N3 Nb4 (I4/mmm, No. 139), In diffusion by exchange with a vacancy, on Nb's site, paired with a vacancy of Nb; optB86b-vdW on r2SCAN geometries (remark: the same calculation in r2SCAN missed its lab check); activation energy of diffusion at a fixed vacancy concentration: 3.14 eV
Al1 Rh1 (Pm-3m, No. 221), Ti diffusion by exchange with a vacancy, on Rh's site, paired with a vacancy of Rh; PBEsol on r2SCAN geometries (remark: the same calculation in r2SCAN missed its lab check; an upper bound); activation energy of diffusion at a fixed vacancy concentration: 3.48 eV